{"compound": "substitutional Ga on the Mo site in freestanding 2H-MoSe2 monolayer", "method": "DFT-HSE06", "remark": "a charge is only barely stable", "most stable charge with Fermi level in mid gap [e]": 0.00, "highest stable charge [e]": 1, "lowest stable charge [e]": -2}
{"compound": "two O-for-Te substitutions on adjacent sites of one Te plane in free-standing 2H-phase monolayer MoTe2", "method": "dielectric-dependent range-separated hybrid r2SCAN", "remark": "a charge is only barely stable", "most stable charge with Fermi level in mid gap [e]": 0.00, "highest stable charge [e]": 1, "lowest stable charge [e]": -1}